[r2SCAN] orthorhombic thallium fluoroberyllate (space group Pnma, no. 62): electron effective mass for density of states calculations = 1.7 mₑ, electron effective density of states (Nc) at 300 K = 5.5e+19 per cm³, ΔE to next CB = 0.00 eV, hole mass = 8.3 mₑ, m*_DOS,h = 14 mₑ, valence band effective density of states Nv at 300 K = 1.3e+21 per cm³
[r2SCAN] trigonal KBaInF6 (space group P-31c, no. 163): electron effective mass for density of states calculations = 0.61 mₑ, electron effective density of states (Nc) at 300 K = 1.2e+19 per cm³, ΔE to next CB = 1.36 eV, hole mass = 9.7 mₑ, m*_DOS,h = 23 mₑ, valence band effective density of states Nv at 300 K = 2.8e+21 per cm³